Calculated properties

Crystal  Symmetry  Case  Method  Remark  ΔEf [eV]
Zr2Cu2GeSiP2  P-4m2  neutral P-on-Cu antisite defect (site 2 of 2), 32-atom cell, from the pure elements  r2SCAN+SOC  -  3.2
Pd13In3  Amm2  neutral missing Pd atom (site 5 of 7), 32-atom cell, Pd-rich  MACE-MPA-0 (machine-learned potential)  -  1.2
MgY2HfO6  R3  neutral missing O atom (site 1 of 2), 40-atom cell, from the pure elements  DFT-r2SCAN  -  7.2
AgIn4  I4/mmm  neutral C interstitial, 25-atom cell, Ag-rich  DFT-HSE06  doubtful: it includes the strain energy of another functional's geometry  3.4
TiMo2GaC2  P63/mmc  neutral Ga-on-Ti antisite defect, 48-atom cell, from the pure elements  DFT-PBEsol  -  5.4
SrHfP2O8  C2/m  neutral missing O atom (site 1 of 3), 36-atom cell, from the pure elements  DFT-r2SCAN  -  4.9
SrCo4O8  R-3m  neutral missing O atom (site 1 of 2), 26-atom cell, from the pure elements  DFT-r2SCAN  -  2.9
La3FeGa3Ge2  P31m  neutral Ga-on-Ge antisite defect, 27-atom cell, from the pure elements  DFT-HSE06  doubtful: it includes the strain energy of another functional's geometry  0.8
CsRb3Cu2As2  Pm  neutral As-on-Cu antisite defect, 32-atom cell, from the pure elements  DFT-r2SCAN  -  0.1
L12-ordered AgCu3  -  neutral missing Ag atom, 32-atom cell, Ag-rich  WC  doubtful: it includes the strain energy of another functional's geometry  1.6
PdNi7Ge2Si6  Pm  neutral Ge-on-Ni antisite defect (next to 2 Ni, 2 Pd and 6 Si), 32-atom cell, from the pure elements  DFT-HSE06  doubtful: it includes the strain energy of another functional's geometry  3.2
Mg3Pt2PdGa3  P31m  neutral missing Pt atom, 27-atom cell, from the pure elements  DFT-HSE06  doubtful: it includes the strain energy of another functional's geometry  2.2
KCuHfS3  Cmcm  neutral Cu-on-Hf antisite defect, 36-atom cell, from the pure elements  SOGGA  doubtful: it includes the strain energy of another functional's geometry  6.3
InGa6P3Sb4  Cm  neutral Sb-on-Ga antisite defect (site 1 of 6), 42-atom cell, from the pure elements  optB88-vdW  doubtful: it includes the strain energy of another functional's geometry  1.6
Ge2Bi2STe4  R3m  neutral Te vacancy (next to 3 Ge), 36-atom cell, from the pure elements  DFT (LDA)  doubtful: it includes the strain energy of another functional's geometry  2.5
TaCo7  Fm-3m  neutral missing Co atom (next to 12 Co), 32-atom cell, Ta-rich  SevenNet-l3i5 (machine-learned potential)  -  1.4